Compound & Symmetry & Method & Remark & ΔE_mix vs. C2/c Ta2O5 and C2/c V2O5 [meV atom⁻¹] \\
\hline
tantalum vanadium oxide TaV3O10 & P1 & hybrid DFT (HSE06) & doubtful: it includes the strain energy of another functional's geometry & 3.710 \\